DFT results

According to WC, copper aluminum sulfide (Amm2) has an electronic DOS in a window of about ±0.2 eV centered on the Fermi energy of 0.166 states/eV per atom and an average band velocity magnitude at E<sub>F</sub> of 8.542 10⁵ m/s. According to PBE+U+D3(BJ), copper(I) gallium oxide (P4mm) has an electronic DOS in a window of about ±0.2 eV centered on the Fermi energy of 0.309 states/eV per atom and an average band velocity magnitude at E<sub>F</sub> of 5.599 10⁵ m/s. According to r2SCAN, InAuO (Cmme) (remark: doubtful) has an electronic DOS in a window of about ±0.2 eV centered on the Fermi energy of 0.057 states/eV per atom. According to PBE, Lu2RhCoC2 (Pmmm) (-0.75% biaxial strain in the (100) plane) has an electronic DOS in a window of about ±0.2 eV centered on the Fermi energy of 0.529 states/eV per atom. According to PW91, TiNb<sub>3</sub>Co<sub>4</sub> (P4/mmm) (biaxially strained by +1% in the (001) plane) has an electronic DOS in a window of about ±0.2 eV centered on the Fermi energy of 0.949 states/eV per atom, a spin polarization ratio near the Fermi energy of 34.79 % and a maximum site-projected spin moment of 1.318 μ_B. At the PBEsol level, rhombohedral elemental antimony (-0.75% strain applied along the [0001] axis) (remark: doubtful: the k-mesh, or the interpolation on it, may be too coarse) shows an electronic DOS in a window of about ±0.2 eV centered on the Fermi energy of 0.089 states/eV per atom. At the r2SCAN+rVV10 level, rutile-type iridium dioxide shows an electronic DOS in a window of about ±0.2 eV centered on the Fermi energy of 0.478 states/eV per atom. At the rSCAN level, TiZr2Al (Fm-3m) (remark: not the ground state) shows an electronic DOS in a window of about ±0.2 eV centered on the Fermi energy of 0.714 states/eV per atom, an average band velocity magnitude at E<sub>F</sub> of 3.137 10⁵ m/s, a spin polarization ratio near the Fermi energy of -30.27 % and a maximum site-projected spin moment of 1.513 μ_B. At the AM05 level, Ge7Si (R3) shows an electronic DOS in a window of about ±0.2 eV centered on the Fermi energy of 0.149 states/eV per atom. At the PBE level, LaNdH6 (R-3m) (-3% uniaxial strain along [11-20], other dimensions held) (remark: doubtful) shows an electronic DOS in a window of about ±0.2 eV centered on the Fermi energy of 0.163 states/eV per atom and a spin polarization ratio near the Fermi energy of 85.94 %. At the PBE level, Co<sub>2</sub>NiSi<sub>6</sub> (I4/mmm) (biaxially strained by +2% in the (001) plane) shows an electronic DOS in a window of about ±0.2 eV centered on the Fermi energy of 0.248 states/eV per atom. At the PBEsol level, AgCuMn<sub>2</sub>Sb<sub>2</sub> (P-4m2) shows an electronic DOS in a window of about ±0.2 eV centered on the Fermi energy of 0.550 states/eV per atom and a maximum site-projected spin moment of 3.527 μ_B.